Computed values

Sb hopping along Si²⁺-O-Si⁴⁺ at a Si(111)/SiO2 interface, model A (across 5: Si-O-Si 130°) at -1.2% strain was studied in HSE06 (VASP, on relaxed structures, arrangements: 3, test path: True), where its migration barrier equals 0.48 eV.

Within HSE06 hybrid DFT, one boron atom migrating via the Si⁰–Si⁺¹–O pathway (entry 18, with a 2.39 Å Si–Si bond and a 139° Si–O–Si angle) at the model A interface between (110) silicon and SiO<sub>2</sub> at a strain of -1.2% is found to have a migration barrier of 1.30 eV.

Within HSE06 (CP2K, on relaxed structures, arrangements: 3, test path: True), silicon moving by the Si(0)-Si(2+)-O route at the boundary of SiO<sub>2</sub> with (110)-oriented silicon (entry 5 of model D, Si-Si length 2.35 Å, Si-O-Si angle 123 deg) at a strain of -0.1% is found to have a migration barrier of 1.75 eV.

lithium hopping along the O-Si⁴⁺-O unit at site 30, with Si-O-Si bond angles of 161° and 154°, in model A of the SiO<sub>2</sub>/Si(001) interface (net charge +1) was studied in HSE06 hybrid DFT, where its migration barrier equals 0.92 eV.